DFT results

Formula & Case & Theory & Remark & Result \\
\hline
a-InGaZnO4 & O atom (bonded to 1 In and 2 Ga; 3.02 Å from the defect) at interstitial H (charge +1; as a hydroxyl; nearest metals Ga at 2.4 Å, Zn at 2.5 Å, In at 2.7 Å, Ga at 2.8 Å and In at 3.1 Å) & HSE06 on r2SCAN geometries & such values missed their lab check; a learned potential made the glass & quadrupole coupling C_Q of ¹⁷O 5.59 MHz \\
AuMe3(PMe3) adsorbed on α-cristobalite SiO2(101) with 4.9 single silanols per nm² & 0.61 intact molecules per nm² & rev-vdW-DF2//r2SCAN+rVV10 & the same calculation in r2SCAN+rVV10 missed its lab check & adsorption energy (negative if bound) -0.82 eV \\
CdTe & Cd-site Cu (CuCd) & HSE06 & a further charge may be stable; this method missed its lab check & highest stable charge 0.00 e; lowest stable charge -1 e \\
MoO(CH3)Cl3 on Mo(321) & - & rev-vdW-DF2 & some starts fell apart, so it may be short-lived & shortest bond from adsorbate Mo to surface Mo 2.52 Å; shortest bond from adsorbate Cl to surface Mo 2.39 Å; shortest bond from adsorbate O to surface Mo 2.01 Å; Mo-C bond length within the adsorbate 2.18 Å; C-H bond length within the adsorbate 1.10 Å; longest Mo-Cl bond length within the adsorbate 2.75 Å \\
Si(100)-(2×1):H, one H per surface dimer atom & reaction Si-H* + Sn(NMe2)4 → Si-Sn(NMe2)3* + HNMe2 (ligand exchange on a hydrogen-ended surface), lateral cell area of 1.18 nm² & transition-state theory on r2SCAN+rVV10 & not checked against measurements & log10 of the rate constant of crossing the barrier in s⁻¹ (from the adsorbed state, 100 °C) 6.3; log10 of the rate constant of crossing the barrier in s⁻¹ (from the adsorbed state, 200 °C) 7.7; log10 of the rate constant of crossing the barrier in s⁻¹ (from the adsorbed state, 300 °C) 8.6; log10 of the rate constant of crossing the barrier in s⁻¹ (from the adsorbed state, 400 °C) 9.3 \\
clean Ru(0001) single-crystal surface & ordered monolayer of the thiol C8H18S (R-SH → RS* + ½ H2, R = octyl), areal density 4.54 nm⁻², 2-molecule supercell & rev-vdW-DF2 & this kind of calculation missed its lab check; such tilts were far too large & mean tilt of the tails from the surface normal 37 degrees \\
chlorine-terminated m-HfO2(-111) with a Cl surface density of 9.2 nm⁻² & reaction Hf* + 4 Cl* + 3 Hhfac(g) → Hf vacancy + HfCl(hfac)3(g) + 3 HCl(g) at a top Hf atom (originally bonded to 4 O and 3 Cl), A = 1.31 nm² per surface cell & rev-vdW-DF2//r2SCAN+rVV10 & r2SCAN+rVV10 missed its lab check on which materials etch; includes the strain of a crowded layer; may include a rearrangement of the surface & overall reaction energy per atom removed -0.02 eV \\